Calculated properties

brownmillerite Sr2In2O5 in Ima2
functional: r2SCAN + SOC
undoped electrical conductivity over relaxation time at 900 K: 0.00065 ×10¹⁸ per Ω m s

Mo2O3 in R-3c
functional: r2SCAN+U and HSE06
clamped-ion dielectric permittivity ε(∞): 6.89
ionic dielectric constant ε_ion: 4.59
real part of the refractive index: 2.62
birefringence magnitude: 0.014
reflectance R (hν < Eg): 0.201
αel: 9.52 Å³ per formula unit